DFT results

At the LAK level, chalcopyrite BeSiP₂ shows an average volume per atom of 16.9 Å³ per atom.
According to r2SCAN+rVV10, ScBi₃As₄ [P3m1] has an average volume per atom of 25.9 Å³ per atom.